PBEsol on rescaled r2SCAN geometries run on Ti2N in P42/mnm, interstitial H, under 1 bar of H2, if no compound forms (remark: not checked against measurements; beyond the dilute limit, so only a formal value) finished: log10 of the hydrogen solubility (atoms per host atom) at 100 °C = 4.8, log10 of the hydrogen solubility (atoms per host atom) at 400 °C = 1.0, log10 of the hydrogen solubility (atoms per host atom) at 800 °C = -0.7
r2SCAN meta-GGA run on tantalum(III) nitride in P-6m2, hydrogen at an interstitial site, in equilibrium with H2 at 1 bar, compound phases excluded (remark: not checked against measurements) finished: log10 of the hydrogen solubility (atoms per host atom) at 100 °C = -17.8, log10 of the hydrogen solubility (atoms per host atom) at 400 °C = -11.6, log10 of the hydrogen solubility (atoms per host atom) at 800 °C = -8.8
PBEsol on rescaled r2SCAN geometries run on Cu in Fm-3m, interstitial H, under 1 bar of H2, if no compound forms finished: log10 of the hydrogen solubility (atoms per host atom) at 100 °C = -6.8, log10 of the hydrogen solubility (atoms per host atom) at 400 °C = -5.2, log10 of the hydrogen solubility (atoms per host atom) at 800 °C = -4.5
r2SCAN meta-GGA run on rhodium monosilicide in Pnma, hydrogen at an interstitial site, in equilibrium with H2 at 1 bar, compound phases excluded (remark: not checked against measurements) finished: log10 of the hydrogen solubility (atoms per host atom) at 100 °C = -12.6, log10 of the hydrogen solubility (atoms per host atom) at 400 °C = -8.5, log10 of the hydrogen solubility (atoms per host atom) at 800 °C = -6.5
r2SCAN+rVV10 on rescaled r2SCAN geometries run on titanium disilicide in Cmcm, hydrogen at an interstitial site, in equilibrium with H2 at 1 bar, compound phases excluded (remark: not checked against measurements) finished: log10 of the hydrogen solubility (atoms per host atom) at 100 °C = -18.6, log10 of the hydrogen solubility (atoms per host atom) at 400 °C = -11.8, log10 of the hydrogen solubility (atoms per host atom) at 800 °C = -8.6
r2SCAN meta-GGA run on Ru in P63/mmc, interstitial H, under 1 bar of H2, if no compound forms finished: log10 of the hydrogen solubility (atoms per host atom) at 100 °C = -7.4, log10 of the hydrogen solubility (atoms per host atom) at 400 °C = -5.7, log10 of the hydrogen solubility (atoms per host atom) at 800 °C = -4.8
PBEsol on rescaled r2SCAN geometries run on titanium monoaluminide in P4/mmm, hydrogen at an interstitial site, in equilibrium with H2 at 1 bar, compound phases excluded (remark: not checked against measurements; run without spin, though r2SCAN would give the crystal moments) finished: log10 of the hydrogen solubility (atoms per host atom) at 800 °C = -2.3
r2SCAN meta-GGA run on iridium monosilicide in Pnma, hydrogen at an interstitial site, in equilibrium with H2 at 1 bar, compound phases excluded (remark: not checked against measurements) finished: log10 of the hydrogen solubility (atoms per host atom) at 100 °C = -11.2, log10 of the hydrogen solubility (atoms per host atom) at 400 °C = -7.6, log10 of the hydrogen solubility (atoms per host atom) at 800 °C = -5.9
PBEsol on rescaled r2SCAN geometries run on titanium diboride in P6/mmm, hydrogen at an interstitial site, in equilibrium with H2 at 1 bar, compound phases excluded (remark: not checked against measurements) finished: log10 of the hydrogen solubility (atoms per host atom) at 100 °C = -21.0, log10 of the hydrogen solubility (atoms per host atom) at 400 °C = -13.2, log10 of the hydrogen solubility (atoms per host atom) at 800 °C = -9.6
PBEsol on rescaled r2SCAN geometries run on vanadium(IV) carbide in Fm-3m, hydrogen at an interstitial site, in equilibrium with H2 at 1 bar, compound phases excluded (remark: not checked against measurements; run without spin, though r2SCAN would give the crystal moments) finished: log10 of the hydrogen solubility (atoms per host atom) at 100 °C = -24.8, log10 of the hydrogen solubility (atoms per host atom) at 400 °C = -15.1, log10 of the hydrogen solubility (atoms per host atom) at 800 °C = -10.6
r2SCAN+rVV10 on rescaled r2SCAN geometries run on tantalum(IV) carbide in Fm-3m, hydrogen at an interstitial site, in equilibrium with H2 at 1 bar, compound phases excluded (remark: not checked against measurements) finished: log10 of the hydrogen solubility (atoms per host atom) at 100 °C = -33.2, log10 of the hydrogen solubility (atoms per host atom) at 400 °C = -19.8, log10 of the hydrogen solubility (atoms per host atom) at 800 °C = -13.6
r2SCAN meta-GGA run on molybdenum hemicarbide in Pbcn, hydrogen at an interstitial site, in equilibrium with H2 at 1 bar, compound phases excluded (remark: not checked against measurements) finished: log10 of the hydrogen solubility (atoms per host atom) at 100 °C = -5.9, log10 of the hydrogen solubility (atoms per host atom) at 400 °C = -4.9, log10 of the hydrogen solubility (atoms per host atom) at 800 °C = -4.4
r2SCAN meta-GGA run on OsAl intermetallic in Pm-3m, hydrogen at an interstitial site, in equilibrium with H2 at 1 bar, compound phases excluded (remark: not checked against measurements) finished: log10 of the hydrogen solubility (atoms per host atom) at 100 °C = -11.4, log10 of the hydrogen solubility (atoms per host atom) at 400 °C = -7.6, log10 of the hydrogen solubility (atoms per host atom) at 800 °C = -5.8
r2SCAN meta-GGA run on copper dialuminide in I4/mcm, hydrogen at an interstitial site, in equilibrium with H2 at 1 bar, compound phases excluded (remark: not checked against measurements) finished: log10 of the hydrogen solubility (atoms per host atom) at 100 °C = -8.9, log10 of the hydrogen solubility (atoms per host atom) at 400 °C = -6.3, log10 of the hydrogen solubility (atoms per host atom) at 800 °C = -5.1
r2SCAN+rVV10 on rescaled r2SCAN geometries run on metallic silver in Fm-3m, hydrogen at an interstitial site, in equilibrium with H2 at 1 bar, compound phases excluded finished: log10 of the hydrogen solubility (atoms per host atom) at 100 °C = -10.9, log10 of the hydrogen solubility (atoms per host atom) at 400 °C = -7.2, log10 of the hydrogen solubility (atoms per host atom) at 800 °C = -5.4
RPBE on rescaled r2SCAN geometries run on wolfram in Im-3m, vacancy-trapped hydrogen, vacancies in thermal equilibrium, H2 partial pressure of 1 bar, neglecting compound formation (remark: not checked against measurements; it has a very soft mode at the vacancy, so its vibrations are rough) finished: log10 of the hydrogen solubility (atoms per host atom) at 100 °C = -43.2, log10 of the hydrogen solubility (atoms per host atom) at 400 °C = -24.8, log10 of the hydrogen solubility (atoms per host atom) at 800 °C = -16.2
RPBE on rescaled r2SCAN geometries run on zirconium in P63/mmc, vacancy-trapped hydrogen, vacancies in thermal equilibrium, H2 partial pressure of 1 bar, neglecting compound formation (remark: not checked against measurements) finished: log10 of the hydrogen solubility (atoms per host atom) at 100 °C = -22.5, log10 of the hydrogen solubility (atoms per host atom) at 400 °C = -13.7, log10 of the hydrogen solubility (atoms per host atom) at 800 °C = -9.6
r2SCAN meta-GGA run on platinum in Fm-3m, hydrogen at an interstitial site, in equilibrium with H2 at 1 bar, compound phases excluded (remark: run without spin, though r2SCAN would give the crystal moments) finished: log10 of the hydrogen solubility (atoms per host atom) at 100 °C = -9.9, log10 of the hydrogen solubility (atoms per host atom) at 400 °C = -6.6, log10 of the hydrogen solubility (atoms per host atom) at 800 °C = -5.0
PBEsol on rescaled r2SCAN geometries run on vanadium(III) nitride in P-6m2, hydrogen at an interstitial site, in equilibrium with H2 at 1 bar, compound phases excluded (remark: not checked against measurements) finished: log10 of the hydrogen solubility (atoms per host atom) at 100 °C = -16.3, log10 of the hydrogen solubility (atoms per host atom) at 400 °C = -10.8, log10 of the hydrogen solubility (atoms per host atom) at 800 °C = -8.2
RPBE on rescaled r2SCAN geometries run on rhenium in P63/mmc, hydrogen at an interstitial site, in equilibrium with H2 at 1 bar, compound phases excluded finished: log10 of the hydrogen solubility (atoms per host atom) at 100 °C = -7.2, log10 of the hydrogen solubility (atoms per host atom) at 400 °C = -5.5, log10 of the hydrogen solubility (atoms per host atom) at 800 °C = -4.7
r2SCAN+rVV10 on rescaled r2SCAN geometries run on dipalladium silicide in P-62m, hydrogen at an interstitial site, in equilibrium with H2 at 1 bar, compound phases excluded (remark: not checked against measurements) finished: log10 of the hydrogen solubility (atoms per host atom) at 100 °C = -12.0, log10 of the hydrogen solubility (atoms per host atom) at 400 °C = -7.9, log10 of the hydrogen solubility (atoms per host atom) at 800 °C = -5.9
RPBE on rescaled r2SCAN geometries run on WN in Pm-3m, interstitial H, under 1 bar of H2, if no compound forms (remark: not checked against measurements) finished: log10 of the hydrogen solubility (atoms per host atom) at 100 °C = -7.0, log10 of the hydrogen solubility (atoms per host atom) at 400 °C = -5.7, log10 of the hydrogen solubility (atoms per host atom) at 800 °C = -5.0
r2SCAN+rVV10 on rescaled r2SCAN geometries run on Ta2C in P-3m1, interstitial H, under 1 bar of H2, if no compound forms (remark: not checked against measurements; beyond the dilute limit, so only a formal value) finished: log10 of the hydrogen solubility (atoms per host atom) at 100 °C = -1.0
PBEsol on rescaled r2SCAN geometries run on niobium subnitride in P-31m, hydrogen at an interstitial site, in equilibrium with H2 at 1 bar, compound phases excluded (remark: not checked against measurements; beyond the dilute limit, so only a formal value) finished: log10 of the hydrogen solubility (atoms per host atom) at 100 °C = -0.3, log10 of the hydrogen solubility (atoms per host atom) at 400 °C = -1.9
r2SCAN+rVV10 on rescaled r2SCAN geometries run on RuSi in Pm-3m, interstitial H, under 1 bar of H2, if no compound forms (remark: not checked against measurements) finished: log10 of the hydrogen solubility (atoms per host atom) at 100 °C = -28.8, log10 of the hydrogen solubility (atoms per host atom) at 400 °C = -17.2, log10 of the hydrogen solubility (atoms per host atom) at 800 °C = -11.8
r2SCAN meta-GGA run on niobium(III) nitride in P-6m2, hydrogen at an interstitial site, in equilibrium with H2 at 1 bar, compound phases excluded (remark: not checked against measurements) finished: log10 of the hydrogen solubility (atoms per host atom) at 100 °C = -13.8, log10 of the hydrogen solubility (atoms per host atom) at 400 °C = -9.4, log10 of the hydrogen solubility (atoms per host atom) at 800 °C = -7.4
PBEsol on rescaled r2SCAN geometries run on vanadium aluminium carbide in P63/mmc, hydrogen at an interstitial site, in equilibrium with H2 at 1 bar, compound phases excluded (remark: not checked against measurements) finished: log10 of the hydrogen solubility (atoms per host atom) at 100 °C = -4.7, log10 of the hydrogen solubility (atoms per host atom) at 400 °C = -4.3, log10 of the hydrogen solubility (atoms per host atom) at 800 °C = -4.0
PBEsol on rescaled r2SCAN geometries run on elemental tantalum in Im-3m, hydrogen at an interstitial site, in equilibrium with H2 at 1 bar, compound phases excluded (remark: beyond the dilute limit, so only a formal value) finished: log10 of the hydrogen solubility (atoms per host atom) at 100 °C = 3.3, log10 of the hydrogen solubility (atoms per host atom) at 400 °C = 0.6, log10 of the hydrogen solubility (atoms per host atom) at 800 °C = -0.7
r2SCAN+rVV10 on rescaled r2SCAN geometries run on iridium in Fm-3m, hydrogen at an interstitial site, in equilibrium with H2 at 1 bar, compound phases excluded finished: log10 of the hydrogen solubility (atoms per host atom) at 100 °C = -15.9, log10 of the hydrogen solubility (atoms per host atom) at 400 °C = -10.0, log10 of the hydrogen solubility (atoms per host atom) at 800 °C = -7.2
PBEsol on rescaled r2SCAN geometries run on elemental rhodium in Fm-3m, hydrogen at an interstitial site, in equilibrium with H2 at 1 bar, compound phases excluded finished: log10 of the hydrogen solubility (atoms per host atom) at 100 °C = -3.5, log10 of the hydrogen solubility (atoms per host atom) at 400 °C = -3.4, log10 of the hydrogen solubility (atoms per host atom) at 800 °C = -3.2